Within r²SCAN+rVV10, TbPO4 (I41/amd) is found to have a compression modulus of 161 GPa. Within r²SCAN+rVV10, CuRb2Cl4 (Cmce) is found to have a shear modulus (isotropic average) of 9.11 GPa, an isotropic Young's modulus of 23.9 GPa, an orientation-averaged Poisson's ratio of 0.313, a c11 of 50.7 GPa, a c12 of 13.7 GPa and a c13 of 13.7 GPa.